Calculated properties

Within PBE0-D3(BJ)//ωB97X-D3(BJ), the gas-phase ion-pair formation e⁻ + GaH3(thf) → GaH2(thf)⁺ + H⁻ + e⁻ (thf: tetrahydrofuran) (remark: not checked against measurements) is found to have a thermochemical threshold energy at 0 K of 8.06 eV. Within a collision-limit estimate on PBE0-D3(BJ), the gas-phase reaction Nb(NtBu)F3 → Nb(NtBu)F2 + F (remark: not checked against measurements) is found to have a log10 of an upper bound on the high-pressure rate constant in s⁻¹ (200 °C) of -46.9, a log10 of an upper bound on the high-pressure rate constant in s⁻¹ (300 °C) of -35.6 and a log10 of an upper bound on the high-pressure rate constant in s⁻¹ (400 °C) of -27.7. Within r2SCAN+rVV10, wurtzite GaN with Be on 4.17% of the cation sites and Sn on 4.17% of the cation sites (stress-free, one quasi-random Ga44Be2Sn2N48 cell) is found to have an effective coordination number of Ga of 4.0, a mean bond length of Ga of 1.944 Å, an effective coordination number of Be of 4.0, a mean bond length of Be of 1.820 Å, an effective coordination number of Sn of 4.0 and a mean bond length of Sn of 2.045 Å. Within r²SCAN, an O atom (bonded to 1 In and 2 Zn; 2.97 Å from the defect) at an O vacancy holding one H (charge -1; as H on metal; the missing O was bonded to 2 Ga and 1 Zn; nearest metals Ga at 1.8 Å, Zn at 2.0 Å, Ga at 2.8 Å, Zn at 3.1 Å and Zn at 3.6 Å) in amorphous InGaZnO4 with a low mass density of 5.24 g cm⁻³ (remark: not checked against measurements; a learned potential made the glass; it may ionize in a larger cell; metals trap two of the electrons, and in HSE06 such forms are almost never as stable as charge +1; without the cell's charged background, about 0.2 eV higher per unit of positive charge; with the core hole its sign may differ) is found to have an initial-state O 1s binding-energy shift (relative to its element's mean in the defect-free film) of -0.02 eV and an initial-state O 1s binding-energy shift (relative to the same atom without the defect) of 0.01 eV. Within r²SCAN, interstitial C at the asymmetric 22° grain boundary (10 -9 -1 7)/(5 -11 6 7) in hcp Ru (site ranked 42 of 101 from the most stable by a learned potential, 0.84 solute atoms per nm²) (remark: the solute changed the boundary's structure) is found to have a shortest C-Ru distance of 1.93 Å, a Bader charge of the C solute of -0.77 e and a Voronoi volume of the C solute of 9.6 Å³. Within ωB97M-V//r2SCAN+rVV10, (3-aminopropyl)triethoxysilane adsorbed on Si(100)-(2×1), with one Cl on each dimer atom (molecular adsorbate, areal density 0.42 nm⁻²) (remark: not checked against measurements) is found to have an adsorption energy (negative if bound) of -1.10 eV. Within CCSD(T)//ωB97X-D3(BJ), the gas-phase dissociative ionization e⁻ + CrF2 → CrF⁺ + F + 2 e⁻ (remark: not checked against measurements) is found to have a thermochemical threshold energy at 0 K of 13.28 eV. the SiF(OH)⁺ + F + 2e⁻ channel in electron ionization of gaseous SiF2(OH) was studied in PBE0-D3(BJ)//ωB97X-D3(BJ) (remark: not checked against measurements), where its thermochemical threshold energy at 0 K equals 14.26 eV. Within CCSD(T)//PBE0-D3(BJ), the gas-phase reaction WPhF5 → WF5 + Ph (remark: not checked against measurements) is found to have a bond dissociation enthalpy at 298 K of 242.5 kJ/mol. Within r²SCAN, an O atom (bonded to 3 Ga; 3.74 Å from the defect) at an O vacancy (charge +2; the missing O was bonded to 3 Ga; nearest metals Ga at 1.9 Å, Ga at 2.1 Å, Ga at 2.3 Å, Ga at 3.0 Å and Ga at 3.1 Å) in glassy Ga2O3 (remark: not checked against measurements; a learned potential made the glass; includes a lasting rearrangement of the glass; without the cell's charged background, about 0.2 eV higher per unit of positive charge; with the core hole its sign may differ) is found to have an initial-state O 1s binding-energy shift (relative to its element's mean in the defect-free film) of 0.24 eV and an initial-state O 1s binding-energy shift (relative to the same atom without the defect) of 0.22 eV. Within r²SCAN, an O atom (bonded to 3 Ga; 2.44 Å from the defect) at interstitial H (charge -1; as H on metal; nearest metals Zn at 1.5 Å, Ga at 2.1 Å, In at 3.3 Å, Zn at 3.4 Å and Ga at 3.5 Å) in amorphous indium gallium zinc oxide with an atomic ratio of In:Ga:Zn = 1:2:1 (remark: not checked against measurements; a learned potential made the glass; usually not the lowest form at this charge; includes a lasting rearrangement of the glass; without the cell's charged background, about 0.2 eV higher per unit of positive charge; with the core hole its sign may differ) is found to have an initial-state O 1s binding-energy shift (relative to its element's mean in the defect-free film) of 0.56 eV and an initial-state O 1s binding-energy shift (relative to the same atom without the defect) of 0.41 eV. C (interstitial) at the TiSi2(001)∥TiN(111) coincidence interface (Strukturbericht C54 TiSi2, Ti-terminated TiN) (area per solute 1.38 nm², commensurate at 7:19 surface cells, twist angle of 4.2°, in-plane strains of -3.1% and -3.6% in TiN, lattice axes labelled a < b < c) was studied in r²SCAN (remark: not checked against measurements; an idealized interface, with no sites tried inside the TiN; may not be fully relaxed; the host has moments that may be an artifact; the interface was relaxed in a higher electronic state), where its segregation energy from an interstitial site in bulk TiSi2 (negative if bound) (most stable site) equals -2.46 eV.